formula	space group	case	theory	remark	result
α-cristobalite SiO2(101) with 4.9 single silanols per nm²	-	reaction O-SbCl2* + H → O-SbCl* + HCl (ligand's removal by a hydrogen atom; following O-H* + SbCl3 → O-SbCl2* + HCl; the grafted Sb is bonded to one O of the surface), 1.63 nm² cell	r2SCAN+rVV10	not checked against measurements	ΔE‡ (from the adsorbed state) 0.06 eV; transition-state energy relative to the separated reactants -0.04 eV; reverse activation energy from the adsorbed products 1.00 eV; energetic span of the reaction path, desorption included (largest rise from any state to a later one) 0.40 eV
AlH3(N(CH3)3) adsorbed on Al-terminated γ-TiAl(110) precovered with 17.5 Al per nm²	-	slab area 1.37 × 10⁻¹⁴ cm² per cell	r2SCAN+rVV10//rev-vdW-DF2	the same calculation in rev-vdW-DF2 missed its lab check on clean surfaces; the slab's lower magnetic state isn't used	chemisorption or physisorption energy (negative if bound) -1.57 eV; change in adsorption energy relative to the clean surface (positive = weaker binding) 0.59 eV
monoclinic hafnium(IV) oxide	-	Sr_{Hf}–Nb_{Hf} center, charge 0, spin 1/2, about C1 symmetry, nucleus: O with 1 O at 2.08 Å and 4 Hf at 2.19 to 2.46 Å, 2.08 Å from the atom with the most spin	PBEsol on HSE06 geometries	this charge is never the stable one	isotropic part of the ¹⁷O hyperfine tensor -58.7 MHz; anisotropic ¹⁷O hyperfine coupling constant b (A∥ = a + 2b) -62.9 MHz; C_Q(¹⁷O) -5.70 MHz; N↑ − N↓ in the atom's Voronoi cell 0.398 electrons
β-gallium sesquioxide	-	Zn_{Ga}–Mg_{Ga} center, charge 0, spin 1, on the Ga site with 4 O at a mean 1.84 Å and the Ga site with 6 O at a mean 2.00 Å, about C1 symmetry, nucleus: O with 3 Ga at 1.87 to 2.00 Å, 3.97 Å from the atom with the most spin	DD-PBE0 on HSE06 geometries	the ground state is unsure	isotropic part of the ¹⁷O hyperfine tensor -23.7 MHz; anisotropic ¹⁷O hyperfine coupling constant b (A∥ = a + 2b) -17.1 MHz; C_Q(¹⁷O) 1.91 MHz; N↑ − N↓ in the atom's Voronoi cell 0.199 electrons
reaction of W(CH3O)F5 with CH3OH to form W(CH3O)2F4 and HF in the gas phase	-	-	ωB97X-D3(BJ)	-	d(W-F) for the reacting bond of reactant 1 1.85 Å; Mayer bond order of the reacting W-F bond in the first reactant 1.04; W partial charge in the first reactant (Hirshfeld scheme) 0.94 e; internuclear distance of the reacting H–O bond in the second reactant 0.96 Å; Mayer bond order of the reacting H-O bond in the second reactant 0.98
the aqueous cleavage of the Si-O bond of Si(OH)2-O in the ring Si(OH)2O(SiH2O) (a cluster model of strained SiO2) by H3PO4 with H3O⁺	-	3 further explicit waters, etchant at 1 mol/L, its parts already together, associative path	ωB97M-V/C-PCM//B3LYP-D4	this method missed its lab check	free energy of activation ΔG_act (25 °C, max. rise from reactants or any prior minimum) 34.5 kJ/mol; decadic logarithm of the Eyring–Polanyi rate per bond in s⁻¹ at 25 °C with the pre-formed etchant complex at 1 mol dm⁻³ 6.7
gaseous Zr(OMe)	-	name: methoxozirconium	binary-encounter-Bethe (BEB) theory on G0W0 levels//ωB97X-D3(BJ)	not checked against measurements	electron-impact total ionization cross section (TICS) at 50 eV 11.9 Å²; electron-impact total ionization cross section (TICS) at 70 eV 11.9 Å²; electron-impact total ionization cross section (TICS) at 100 eV 11.1 Å²; electron-impact total ionization cross section (TICS) at 200 eV 8.51 Å²; electron-impact total ionization cross section (TICS) at 500 eV 4.91 Å²; electron-impact total ionization cross section (TICS) at 1000 eV 2.96 Å²
W(110) (clean)	-	band of the Mo-Cl stretch of Cl bonded to Mo (one mode per cell) at the reacting site before the step MoO2Cl* → MoO2* + Cl* (earlier: MoO2Cl2 dissociates at its bond to Cl), computational cell 1.1 nm² in area	r2SCAN+rVV10	other bonds also changed, which the equation doesn't show	mean internuclear distance r of the bonds taking part in the stretch 2.292 Å; Cartesian interatomic force constant along the bond 11.7 eV/Å²
zinc-blende GaP	F-43m	N on P's site next to interstitial H, charge +1, atom: P with 4 Ga at 2.29 to 2.40 Å, 3.4 Å from the defect	r2SCAN	-	ground-state Bader charge of P -0.79 e; change in P Bader charge relative to the perfect crystal 0.01 e
shorted metal-ferroelectric-metal structure of Pca2_1 ZrO2(111) with Ru(0001) as top and bottom electrodes	-	6 cation planes thick, hcp Ru strained to fit the film, abrupt single-domain model, polarization counted from cubic fluorite, with 1/2 O added for each outermost cation at its top interface, polarized toward the top interface	LDA on r2SCAN+rVV10 geometries	not checked against measurements	shift in the top-electrode electron injection barrier, referenced to the stoichiometric interface 0.32 eV
nearest-neighbor C_Se–C_Se pair on opposite sides of a free-standing 2H-WSe2 monolayer	-	-	rev-vdW-DF2	-	ground-state charge for electron chemical potential at midgap -1 e
Ir(111) (clean surface)	-	W atom (in F5W; bonded to 5 F, and to Ir of the surface) of the adsorbed product of the step WF6 → WF5* + F*, surface coverage 0.98 nm⁻²	r2SCAN ΔSCF on r2SCAN+rVV10 geometries	not checked against measurements; the product may have lower forms; less sure for a transition metal in a compound	XPS chemical shift of W 4f7/2 vs. W bonded to 6 F in WF6(g) (adsorbate-free surface work function added) -6.07 eV; W 4f7/2 binding-energy shift excluding final-state relaxation, with the pre-adsorption surface work function added (reference: W bonded to 6 F in gas-phase WF6) -1.89 eV; final-state (FS) term of the W 4f7/2 CLS (ref. W bound to 6 F in WF6 gas, adsorbate-free surface WF added) -4.18 eV
interstitial O near the interface of amorphous HfO2 on amorphous InGaZnO4	-	3.8 Å into the amorphous HfO2 from interface 1, bonded to 3 Hf at charge +2, bonded to 1 Ga + 2 Hf + 1 In at charge -2	r2SCAN	one site in one model; the defect moves or rebonds away from this site; its depth differs with its charge; the same calculation in HSE06 missed its lab check	U_eff (q = -1) -1.54 eV
WS2/α-In2Se3 heterostructure (monolayer on polar monolayer)	-	√7×√7 on 2×2 cells, rotated by 19°, the polar layer strained to fit, the polar layer's dipole towards WS2, which lies on its fourfold side	r2SCAN+rVV10	not checked against measurements	valence-band maximum (VBM) referenced to the upper vacuum level, at the zone-folded K point of the supercell -5.616 eV; fraction of the VBM state localized on layer 1 from the bottom 100 %; fraction of the VBM state localized on layer 2 from the bottom 0.00 %; conduction band minimum at the supercell Γ point relative to the vacuum level above -4.541 eV; contribution of layer 1 from the bottom to the conduction band minimum 92 %; contribution of layer 2 from the bottom to the conduction band minimum 8 %
amorphous Si3N4 at surface coverages of 4.3 nm⁻² for NH2 and 4.3 nm⁻² for NH	-	band of the antisymmetric N-C stretch of CH3 bonded to N (mixed with the rock of CH3 bonded to N; the higher in wavenumber of 2 such; 3 modes per cell) at the reacting site after the step N-H* + Hf(NMe2)4 → N-Hf(NMe2)3* + HNMe2, computational cell 1.2 nm² in area	r2SCAN+rVV10	such values missed their lab check in r2SCAN+rVV10; one small patch, and a learned potential made the glass; the product may have lower forms	position of the band's lowest-lying mode in the harmonic approximation 1134 cm^-1; harmonic vibrational frequency of the band's highest mode 1167 cm^-1
wurtzite gallium mononitride	-	Be_{i}–Be_{Ga} center, charge +1, Cs symmetry, local vibrational mode: the 6th highest of 10, in a phonon gap	r2SCAN	its lab check passed, but had no case like this	harmonic frequency 499 cm^-1; harmonic LVM frequency for ¹⁵N instead of ¹⁴N at one nitrogen located 1.79 Å from the defect beryllium 490 cm^-1
InP (space group F-43m) doped with 3.1×10²⁰ cm⁻³ C occupying 1.56% of the In sublattice	-	supercell with periodic neutral dopants, lattice constants from r2SCAN+rVV10 for the undoped host, 3m site, no spin-orbit	r2SCAN	not checked against measurements; another form is close in energy, and other methods may prefer it	CBM weight on C 2.8 %; minority-spin CBM minus majority-spin CBM 0.037 eV
GaSb (gallium(III) antimonide)	F-43m, No. 216	hydrogen interstitial at the Sb-core 90-degree Shockley partial, Burgers vector 1/6⟨112⟩, line along ⟨110⟩, glide plane (111), core structure: glide set, with the double-period reconstruction, one defect per 17.3 Å of line	r2SCAN	-	nearest-neighbor distance of H in bulk, q = +1 1.77 Å; Löwdin atomic charge on H in the bulk (q = +1) -0.09 e
As diffusion along the coincident-site Rh(111)/Al2O3(0001) heterointerface (Al-terminated α-Al2O3)	-	3:1 surface unit cells, twist angle 30°, in-plane strain in Al2O3 of -2.2% and -2.2%	RPBE	the same calculation in r2SCAN missed its lab check; an idealized interface; the cell's two interfaces act on each other across the thin layer	energy change on segregation from the lowest-energy site in bulk Rh (negative if energetically favourable) -0.60 eV
•As≡Ga3 dangling bond with an added F, near the interface of HfO2 on GaAs(110)	-	1.1 Å deep in GaAs from interface 2, the bottom (110) face of GaAs in contact with HfO2	HSE06	one site in one model; the passivant doesn't stay bonded at the defect; the defect moves or rebonds away from this site; its depth differs with its charge	total spin magnetisation in charge state -2 0.00 μB; length of the shortest bond formed by the F atom, with Hf, charge state -2 2.076 Å; atomic charge of F in the intrinsic atomic orbital basis, charge state -2 -0.52 e
bare Si(100), with buckled dimers (p(2×2))	-	N atom (bonded to 2 H and C, and to Si of the surface) of intact adsorbed EtNH2, coverage 0.85 per nm²	HSE06 ΔSCF on r2SCAN+rVV10 geometries	-	binding energy E_b of the nitrogen 1s level with respect to the vacuum level of the surface without adsorbates (calibrated to one measured line) 406.48 eV
2H-MoS2 (P63/mmc) with Re on 4.17% of the Mo sites (7.7×10²⁰ cm⁻³)	-	bulk layered crystal, periodic array of neutral dopants, at the undoped r2SCAN+rVV10 lattice, no spin-orbit coupling	TASK on r2SCAN+rVV10 geometries	the same calculation in HSE06 missed its lab check; the band edge that is followed isn't the host's outermost in this method	calculated change in E_g with doping (host-like valence edge to host-like conduction edge) -0.011 eV
TiB2 (titanium diboride)	P6/mmm, No. 191	vacancy-assisted Pt migration, substituting for Ti, as a complex with a vacant Ti site	RPBE on r2SCAN geometries	the same calculation in r2SCAN missed its lab check; may not be converged with the cell's size	extrinsic diffusion activation energy (fixed vacancy concentration) 4.39 eV
rutile tin(IV) oxide	P42/mnm, No. 136	interstitial S (S_{i}) diffusion, path: the lowest for long-range travel along one line, charge +2	r2SCAN	a rival form or path lies close; not checked against measurements	activation volume for migration (positive when the barrier increases with pressure) -3.6 Å^3; dE_m/dε for in-plane biaxial strain, (001) plane (ε > 0 in tension) -14 meV/%; lower limit over orientations of the slope of hopping barrier versus tensile strain, uniaxial loading along [100] -50 meV/%; upper limit over orientations of the slope of hopping barrier versus tensile strain, uniaxial loading along [100] 44 meV/%
zincite (zinc monoxide)	-	V_{Zn}–N_{O} center, M_tot = 2 μ_B at q = -1, M_tot = 1 μ_B at q = -2	r2SCAN	one charge is never the lowest (negative U); this method missed its lab check	transition level ε(−/2−) measured from the VBM 0.73 eV; transition level ε(−/2−) measured down from the CBM 0.53 eV
amorphous SiO2 on an amorphous InGaZnO4 substrate	-	In atom (bonded to 6 O at 2.03 to 2.37 Å; 3.2 Å from the defect's centre; 1.8 Å into the amorphous InGaZnO4 from the interface) at a Ga vacancy with added H (charge -2; 3.0 Å into the amorphous InGaZnO4 from the interface) in a stack	HSE06	one small model of the interface; includes a wider rearrangement of the stack	IAO-derived net atomic charge q(In) in the ground state 1.17 e
oxidation of the Ge-H bond of GeH2(SiH3)-H (SiGe cluster model) by H2O2(aq) with F⁻(aq)	-	+3 explicit H2O, [preassociated etchant] = 1 M, one-step oxidation	LC-ωPBE-D3(BJ)/SMD//B3LYP-D4	this method missed its lab check; B3LYP-D4 and ωB97M-V disagree, so the saddle may be misplaced; ωB97M-V's barriers for Ge and SiGe are far above those from measured etch rates	free energy of activation ΔG_act (25 °C, max. rise from reactants or any prior minimum) 189.6 kJ/mol; decadic logarithm of the Eyring–Polanyi rate per bond in s⁻¹ at 25 °C with the pre-formed etchant complex at 1 mol dm⁻³ -20.4
zinc-blende gallium monoarsenide	F-43m, No. 216	Rh_{Ga}, M_tot = 2 μ_B at q = 0, M_tot = 3 μ_B at q = -1	HISS	the spin is unsure; the carrier changes its orbital on the way; such barriers missed their lab check, and real ones can be far lower	electron capture barrier E_b (classical, CCD, initial charge state q = 0) 1.14 eV; Marcus electron-capture barrier, q = 0 1.24 eV; hole capture barrier from Marcus theory (initial charge state -1) 0.29 eV
amorphous Ga-Zn oxide (Ga:Zn = 1:1)	-	Zn atom (bonded to 4 O; 3.38 Å from the defect) at an O vacancy holding two H (charge +2; as one H on metal and a hydroxyl; the missing O was bonded to 2 Ga and 1 Zn; nearest metals Ga at 1.8 Å, Zn at 2.2 Å, Ga at 2.9 Å, Zn at 3.1 Å and Ga at 3.2 Å)	LAK on r2SCAN geometries	such values missed their lab check; a learned potential made the glass	⁶⁷Zn quadrupole coupling C_Q (eQV_zz/h) -13.9 MHz
Cu(111) (clean surface)	-	Br atom (bonded to 3 Cu of the surface; one of 3 alike) of reacted SbBr3 (split into Sb (on Cu) and 3 × Br (on Cu)), surface coverage 1.14 nm⁻²	r2SCAN on r2SCAN+rVV10 geometries	other products may be lower	ground-state Bader charge of Br -0.44 e; Bader charge on Br in the core-hole state, including the charge of the hole 0.03 e; adsorbate Bader electron gain in the core-hole state (overstates charge transfer) 0.66
a single Ag adatom on Ru(10-10)	-	-	transition-state theory on r2SCAN+rVV10 with PBEsol's prefactor	this method missed its lab check on barriers; the slab's magnetism may be an artefact; only a scale, as the barrier is under 3 kT	hopping rate per path in the easiest direction at 400 °C 3.3e+11 s⁻¹
reaction of Ta(CH3O)(CH3)2Cl2 with CH3OH to form Ta(CH3O)2(CH3)Cl2 and CH4 in the gas phase	-	-	ωB97X-D3(BJ)	-	r(Ta–O) for the bond formed in the first product 1.87 Å; Ta-O Mayer BO (bond formed, product 1) 1.19; partial atomic charge (Hirshfeld) on Ta in product 1 0.71 e; length of the new hydrogen–carbon bond in the second reaction product 1.10 Å; Mayer's bond order for the new hydrogen-carbon bond in the second-listed product 1.00